DFT results

According to DFT (PBEsol), orthorhombic Ca<sub>2</sub>ThTe<sub>4</sub> (calcium thorium telluride) (#65) has a B<sub>0</sub> of 27 GPa.